Simulation summary

Crystal; Space group; System; Method; Density of states within about 0.2 eV of the Fermi level [states/eV per atom]; Mean in-plane stress, positive in tension [GPa]
AgIn; P4/mmm; +3.6% biaxial strain in the (001) plane; revPBE+D3(BJ); 0.360; 2.516